First-principles data

[HSE06 hybrid DFT] TiIrGe (space group Pnma): formation energy = -0.85 eV/atom
[DFT (PBEsol)] La4RuAu3 (space group Pmm2): formation energy = -0.63 eV/atom